[DFT-r2SCAN] TaFeC (P4/nmm): magnetic moment per atom = 0.00 μB per atom
[DFT-r2SCAN] GdPd₆Pt₂Bi (Amm2) (remark: the magnetic order is undecided): magnetic moment per atom = 0.70 μB per atom
[DFT-r2SCAN] NaYPb (F4̄3m): magnetic moment per atom = 0.00 μB per atom
[DFT-PBE] quadruple perovskite LuCu₃Fe₄O₁₂: magnetic moment per atom = 0.52 μB per atom